Simulation summary

With LAK on r2SCAN+rVV10 geometries, we obtain for 2H-MoTe2 (P63/mmc) with Nb on 3.12% of the Mo sites (4.1×10²⁰ cm⁻³) (bulk layered crystal, periodic array of neutral dopants, at the undoped r2SCAN+rVV10 lattice, no spin-orbit coupling) (remark: not checked against measurements) a distance of the Fermi level below the top of the valence band when as many holes are added to the undoped host's rigid bands of 0.104 eV and a Fermi-level density of states N(EF) for the same number of holes in rigid host bands of 7.1e+21 per eV per cm³. Calculations on a surface Al atom (bonded to 4 O, and to O of the adsorbate; 1.8 Å below the adsorbate-free surface's top heavy atom) beside reacted CF3COOH (split into C2F3O2 (on Al) and H (on O)) on amorphous Al2O3 with 7.2 OH per nm² (coverage 0.90 per nm²) with r2SCAN ΔSCF on r2SCAN+rVV10 geometries (remark: its lab check passed, but had no case like this; one small patch, and a learned potential made the glass; the surface is metastable, as it has a lower form; its calibration, in a metal, may not carry over; other products may be lower) yield an EB(Al 2p3/2) (adsorbate-free surface E_vac = 0, calibrated to one experimental line) of 79.70 eV.